DFT results

Task: estimate the HSE06 on r²SCAN geometries result for an O atom (bonded to 3 Ga; 3.11 Å from the defect) at an O vacancy (charge +2; the missing O was bonded to 4 Ga; nearest metals Ga at 2.0 Å, Ga at 2.1 Å, Ga at 2.5 Å, Ga at 2.7 Å and Ga at 3.1 Å) in amorphous Ga2O3 (remark: such values missed their lab check; a learned potential made the glass).
Answer: nuclear quadrupole coupling constant C_Q of ¹⁷O 5.24 MHz

Q: What does r²SCAN ΔSCF on r²SCAN+rVV10 geometries give for an Al atom (bonded to 3 N, and to O of the surface) of intact adsorbed Al(NEt2)3 on (101) face of alpha-cristobalite SiO2 carrying 4.9 hydroxyls per square nanometre as single silanols (surface coverage 0.61 nm⁻²) (remark: its lab check passed, but had no case like this; its calibration, in a metal, may not carry over; at best metastable, as a reacted form is lower)?
A: The Al 2p3/2 core ionization energy (relative to the vacuum level of the surface with no adsorbate, calibrated using one experimental peak) is 79.07 eV.

Q: What does r²SCAN+rVV10 give for the band of the symmetric C-H stretch of CH3 bonded to N (mixed with the C-H stretch of CH3 bonded to N; the lower in wavenumber of 2 such; 4 modes per cell) at the reacting site after the step N-H* + Hf(NMe2)4 → N-Hf(NMe2)3* + HNMe2 on amorphous Si3N4 surface terminated with 4.3 NH2 and 4.3 NH groups per nm² (in-plane cell area of 1.2 nm²) (remark: one small patch, and a learned potential made the glass; the product may have lower forms)?
A: The average length of the stretching bonds is 1.103 angstrom, the longitudinal interatomic force constant (Cartesian IFC) of the bond is 26.8 eV/Å² and the participation of the named motion in the band is 74 %.

Q: What does r2SCAN give for a Zn atom (bonded to 4 O at 1.96 to 2.06 Å) in amorphous Ga-Zn oxide (Ga:Zn = 2:1) (defect-free, quenched sample 7) (remark: such values missed their lab check; a learned potential made the glass)?
A: The ⁶⁷Zn quadrupole coupling constant (C_Q) is 14.1 MHz and the η_Q is 0.09.

Q: What does harmonic transition-state theory on RPBE//rev-vdW-DF2 give for Ir(acac)_ad → Ir_ad + acac_ad on iridium (100) (acac: acetylacetonate) (remark: no saddle was found on the path)?
A: The log10 of the forward rate constant in s⁻¹ at 200 °C is 7.0, the log10 of the forward rate constant in s⁻¹ at 300 °C is 8.3, the log10 of the forward rate constant in s⁻¹ at 400 °C is 9.3 and the lg(k_rev/s⁻¹) at 300 °C, site-normalised, unit coverages is 8.4.

Q: What does r2SCAN give for an O atom (bonded to 1 In, 2 Ga and 1 Zn; 2.37 Å from the defect) at an O vacancy holding two H (charge 0; as two H on metals; the missing O was bonded to 2 Ga and 2 Zn; nearest metals Zn at 1.9 Å, Ga at 2.0 Å, Ga at 2.1 Å, Zn at 2.4 Å and Zn at 3.4 Å) in amorphous In-Ga-Zn oxide (In:Ga:Zn = 1:3:2) (remark: such values missed their lab check; a learned potential made the glass)?
A: The nuclear quadrupole coupling constant C_Q of ¹⁷O is 3.43 MHz and the η_Q is 0.37.

Q: What does HSE06 on r²SCAN geometries give for a Zn atom (bonded to 4 O; 3.74 Å from the defect) at an O vacancy with one H 2.3 Å away (charge -1; as H on metal; the missing O was bonded to 1 In and 3 Zn; the metals nearest to the vacant site are In at 1.9 Å, Zn at 2.0 Å, Zn at 2.2 Å, Zn at 2.2 Å and In at 3.0 Å) in amorphous In-Zn oxide (In:Zn = 1:1) (remark: such values missed their lab check; a learned potential made the glass; it may ionize in a larger cell; metals trap two of the electrons, and in HSE06 such forms are almost never as stable as charge +1)?
A: The ⁶⁷Zn quadrupole coupling constant (C_Q) is -23.3 MHz.

Q: What does ωB97M-V/SMD//B3LYP-D4 give for the first intermediate in the aqueous cleavage of the Si-Si bond of SiH(OH)2-SiH3 (a cluster model of silicon) by water (helped by NH3) (3 further explicit waters, etchant at 1 mol/L, associative path; at this point: adduct)?
A: The Wiberg index of the scissile Si–Si bond to the leaving group is 0.90, the charge of the central Si in Knizia's intrinsic atomic orbital scheme is 1.24 e and the IAO partial charge of the leaving silicon atom is 0.28 e.

Task: estimate the DD-RSH-CAM result for Ru on Al's site in Al8SbAs7 [F-43m] (an ordered alloy, on the 16e site with 3 As + 1 Sb neighbours at a mean 2.49 Å).
Answer: ZPL (e⁻ capture at q = +1) 1.04 eV, Franck–Condon relaxation energy on electron trapping by the +1 charge state 0.22 eV, average phonon energy for electron capture in charge state +1 29 meV, Huang–Rhys factor (lower bound) for electron capture in the +1 charge state 7.7, classical electron capture barrier ΔE_b (initial charge +1) 0.77 eV and emission peak energy for radiative electron capture in charge state +1 0.82 eV

Task: estimate the HSE06 result for the (N(O)–Ti(Hf)) defect complex in m-HfO2 (charge +2, spin 1/2, on the O site with 3 Hf at a mean 2.08 Å, about C1 symmetry, nucleus: O with 1 Ti at 1.93 Å and 2 Hf at 2.13 to 2.20 Å, 2.46 Å from the atom with the most spin).
Answer: integrated p spin density inside the atomic PAW sphere 0.047 electrons

Q: What does one-shot HSE06 on r²SCAN+rVV10 orbitals and geometries give for a free-standing (001) film of 6 cation layers cut from polar orthorhombic (Pca21) Hf0.5Zr0.5O2 (polar axis c, Hf and Zr in alternate planes, 1×2 cell, with 2 × (OH⁻ added on the positive face and H⁺ added on the negative face), doped with 1 Ca for Hf and 1 O vacancy per 53 Å² cell, dopants in the outermost cation layer at the polarization's negative face) (remark: the same calculation in r2SCAN+rVV10 missed its lab check; includes a rearrangement of a face with the dopants in the middle)?
A: The segregation energy per Ca atom from the film center, negative if favored is -0.850 eV per Ca.

Q: What does HSE06 on r²SCAN geometries give for a Ga atom (bonded to 4 O at 1.82 to 1.90 Å) in amorphous In-Ga-Zn-O (In:Ga:Zn = 2:3:1) (pristine, quenched model 3) (remark: such values missed their lab check; a learned potential made the glass; the sign means little, as η is near 1)?
A: The ⁷¹Ga quadrupolar coupling constant C_Q is 13.2 MHz.

Q: What does r2SCAN give for the (Ga(Al)–Y(Al)) defect complex in α-Al2O3 (charge -2, atom: Y with 6 O at 2.15 to 2.21 Å and 1 Ga at 2.60 Å, part of the defect)?
A: The ground-state Bader charge of Y is 2.05 e.

Task: estimate the PBEsol ΔSCF on r²SCAN+rVV10 geometries result for a C atom (bonded to O and Mo; one of 4 alike) of intact adsorbed Mo(CO)6 on bare Cu2O(111) surface (surface coverage 0.81 nm⁻²) (remark: its lab check passed, but had no case like this; another termination may be more stable; the surface is metastable, as it has a lower form; partly dissociated, with a bond stretched by over 18%; includes a rearrangement of the slab; a bond of the surface opens; less sure, as electrons probably drifted into a level that the hole pulls down).
Answer: C 1s core ionization energy (relative to the vacuum level of the surface with no adsorbate, calibrated using one experimental peak) 291.90 eV

Q: What does r²SCAN+rVV10 give for the band of the antisymmetric N-C stretch of CH3 bonded to N (the highest in wavenumber of 3 such; one mode per cell) at the reacting site after the step Hf(NMe2)4 → Hf(NMe2)3* + NMe2* on bare AlN(10-10) surface (in-plane cell area of 0.9 nm²) (remark: not checked against measurements; the product may have lower forms)?
A: The infrared intensity I_⊥ (per cell, field perpendicular to the surface plane) is 14 km/mol.

Q: What does rev-vdW-DF2 give for HCOOH* → HCO* + OH* on (CH3)3CN-precovered Mo(110) (2.9 (CH3)3CN/nm²) (in-plane cell area 1.75 nm²)?
A: The r(C···O) of the scissile bond in the transition structure is 1.74 angstrom, the imaginary frequency of the transition state (magnitude, rigid slab) is 350 cm^-1, the net QTAIM charge on the adsorbate in the transition state is -1.19 e and the zero-point energy correction to the forward activation energy is -0.07 eV.

Task: estimate the harmonic transition-state theory on RPBE//rev-vdW-DF2 result for the reaction Ni(PF3)4* → Ni(PF3)3* + PF3* on Al-terminated Ni2Al3(10-11) (remark: an adsorbate has partly split; only an estimate, as no saddle converged).
Answer: lg(k_rev/s⁻¹) at 300 °C, site-normalised, unit coverages -14.0

Task: estimate the r2SCAN result for Al on Si's site next to vanadium (V, which isn't a vacancy) on Si's site in 4H-SiC [P63mc] (in its lowest form at each charge) (remark: not checked against measurements).
Answer: algebraically smallest eigenvalue of P_ij, the elastic dipole tensor, in the 0 charge state (positive if the crystal expands) 4.6 eV, intermediate eigenvalue of the elastic dipole tensor in charge state 0 (positive for lattice expansion) 9.1 eV and largest eigenvalue of the defect force-dipole tensor at charge 0 (positive when the defect expands the lattice) 9.8 eV

Task: estimate the optB86b-vdW on r²SCAN geometries result for vacancy-mediated migration of Si in cubic OsAl [Pm-3m] (substitutional on the Al site, paired with V_Al) (remark: the same calculation in r2SCAN missed its lab check; an upper bound).
Answer: diffusion activation energy at constant vacancy concentration 3.44 eV

Q: What does PBEsol give for Sn hopping along the Cu/TiN coincidence interface (Cu(111) ∥ TiN(111), N-terminated) (coincidence-site match of 4:3 surface cells, θ = 30°, TiN strain -2.4%, -2.4%) (remark: the same calculation in r2SCAN missed its lab check; an idealized interface)?
A: The energy of substitutional Sn above the most favourable Sn configuration there is 0.00 eV and the energy of the Sn_Cu–v_Cu pair above the most favourable Sn configuration there is 0.06 eV.

Q: What does r²SCAN+rVV10//rev-vdW-DF2 give for the reaction Ti(N(CH3)2)2Cl2* → Ti(N(CH3)2)2Cl* + Cl* on Si-terminated C54-TiSi2(111) precovered with 8.8 Si per nm² (in-plane cell area 1.36 nm²) (remark: the same calculation in rev-vdW-DF2 missed its lab check on clean surfaces' barriers; DFT didn't follow the whole path)?
A: The intrinsic activation energy of the surface step, from the adsorbed reactant is 0.72 eV and the transition-state energy relative to the gas-phase reactant is -0.28 eV.

Task: estimate the r2SCAN result for an O atom (bonded to 2 In and 1 Ga; 3.87 Å from the defect) at interstitial H (charge +1; as a hydroxyl; nearest metals Ga at 2.4 Å, In at 2.6 Å, Ga at 2.7 Å, In at 2.7 Å and Ga at 2.8 Å) in amorphous In-Ga oxide (In:Ga = 2:1) (remark: not checked against measurements; a learned potential made the glass; without the cell's charged background, about 0.2 eV higher per unit of positive charge; with the core hole its sign may differ).
Answer: initial-state O 1s core-level shift (CLS) from the mean O binding energy in the defect-free film 0.12 eV and initial-state ΔBE(O 1s) vs. the same atom without the defect 0.10 eV

Q: What does optB88-vdW//rev-vdW-DF2 give for Al(dmap)(CH3)2 adsorbed on Al-terminated NiAl(100) (dmap: 1-dimethylamino-2-propoxide) (remark: the same calculation in rev-vdW-DF2 missed its lab check on binding energies; some starts fell apart, so it may be short-lived)?
A: The free energy of adsorption with harmonic vibrational contributions at 200 °C and 10 Pa is -0.79 eV, the free energy of adsorption with harmonic vibrational contributions at 300 °C and 10 Pa is -0.48 eV and the free energy of adsorption with harmonic vibrational contributions at 400 °C and 10 Pa is -0.17 eV.

Task: estimate the PBEsol result for a single W adatom at an A step (with a square microfacet) of Ag(111) (remark: the adatom is metastable, as it's lower once it enters or rearranges the surface).
Answer: E_step − E_terrace (adatom at the lower step edge) -1.054 eV

Task: estimate the r2SCAN result for an O atom (bonded to 3 Ga; 2.72 Å from the defect) at interstitial H (charge +1; as a hydroxyl; nearest metals Ga at 2.4 Å, Ga at 2.5 Å, Ga at 2.6 Å, In at 2.8 Å and Ga at 2.8 Å) in In-Ga-O in the amorphous phase (In:Ga at. ratio 1:5) (remark: such values missed their lab check; a learned potential made the glass).
Answer: nuclear quadrupole coupling constant C_Q of ¹⁷O 5.73 MHz and η_Q 0.34

Q: What does rev-vdW-DF2 give for an adlayer of vtms on Al/Cu-terminated η2-CuAl(001) (axes b < c < a) (1.48 nm² cell, vtms: vinyltrimethylsilane, SiC5H12)?
A: The work function at a coverage of 0.7 per nm² is 4.24 eV, the mean Bader partial charge summed over each adsorbate, at 0.7 adsorbates per square nanometer is -1.35 e, the work function at a coverage of 1.4 per nm² is 4.34 eV, the mean Bader partial charge summed over each adsorbate, at 1.4 adsorbates per square nanometer is -1.33 e, the work function at a coverage of 2.0 per nm² is 4.37 eV and the mean Bader partial charge summed over each adsorbate, at 2.0 adsorbates per square nanometer is -1.32 e.

Q: What does r²SCAN on r²SCAN+rVV10 geometries give for the reaction Si-H + HCl → Si-Cl + H2 of one molecule with one Si-H bond in a-Si:H with 10 at.% H (H12Si108 model) (at one representative 1.5 Å bond, attacked Si with bond lengths Si–H 1.50 Å and Si–Si 2.38, 2.39 and 2.41 Å, leaving H bonded to 1 Si) (remark: not checked against measurements; a learned potential made the glass; some cells of the glass have a lower form)?
A: The encounter complex energy relative to the infinitely separated molecule and glass is 1.08 eV.

Q: What does r²SCAN+rVV10 give for the reaction Fe* + 2 Cl* + TMEDA(g) → Fe vacancy + FeCl2(TMEDA)(g) (TMEDA = tetramethylethylenediamine) at a top Fe atom (originally bonded to 5 Cl) on (10-14)-oriented FeCl2 surface (surface area of 1.50 nm² per cell) (remark: not checked against measurements; includes a rearrangement of the surface; the vacancy's form may be peculiar to r2SCAN+rVV10)?
A: The overall reaction energy, normalised to the number of atoms removed is 0.13 eV.

Task: estimate the LAK with a full core hole on r²SCAN geometries result for an O atom (neighbours Ga at 1.81 Å (which has 3 O), Ga at 1.85 Å (4 O), Zn at 1.92 Å (3 O); 2.54 Å from the defect) at an O vacancy (charge 0; the missing O was bonded to 3 Ga and 1 Zn; nearest metals Ga at 1.6 Å, Ga at 1.7 Å, Ga at 2.1 Å, Zn at 2.4 Å and Ga at 3.1 Å) in amorphous Ga-Zn oxide (Ga:Zn = 1:2) (1 eV broadening, energy scale calibrated to ZnO's measured peak) (remark: such values missed their lab check; a learned potential made the glass).
Answer: oxygen K-edge XAS onset (0.25 Mb cross-section threshold) 532.35 eV, O K-edge XAS centroid (528–548 eV) 539.05 eV, energy of the 1st of 5 peaks in the oxygen K-edge X-ray absorption spectrum 534.5 eV, position of the 2nd of 5 oxygen K-edge absorption peaks 536.7 eV, hν at O K-edge XAS peak 3 of 5 539.0 eV and energy position of peak 4 of 5 in the O K-edge X-ray absorption near-edge structure 542.6 eV

Q: What does rev-vdW-DF2 give for the dissociation of Mo(NH3)(PF3)4* into Mo(NH3)(PF3)3* and PF3* on Mo/N-terminated β-Mo2N(001) (remark: this method missed its lab check; only an estimate, as no saddle converged)?
A: The intrinsic activation energy of the surface step, from the adsorbed reactant is 0.28 eV.

Q: What does PBEsol on HSE06 geometries give for the point defect Os(Sn) in rutile SnO2 [P4_2/mnm] (charge +3, spin 1/2, about D2h symmetry, nucleus: O with 1 Os at 1.85 Å and 2 Sn at 2.26 to 2.27 Å, 1.85 Å from the atom with the most spin, mean of 2 alike)?
A: The ¹⁷O Fermi contact term is 0.24 MHz, the A_dip(¹⁷O) (A∥ = A_iso + 2A_dip) is 1.36 MHz, the ¹⁷O nuclear quadrupole coupling e²Qq/h is -2.29 MHz and the spin-up minus spin-down electron count in the atom's Voronoi cell is -0.010 electrons.

Task: estimate the r²SCAN+rVV10 result for antipolar o-Hf0.5Zr0.5O2 (Pbca) with Ti substituted at 12.5% of the cation sites (on a (111) polar-phase template at -2% epitaxial strain, in its own energetically favored orientation, one Hf14Zr14Ti4O64 quasirandom configuration) (remark: not checked against measurements).
Answer: relative energy with respect to the ferroelectric Pca2_1 film -19.4 meV per formula unit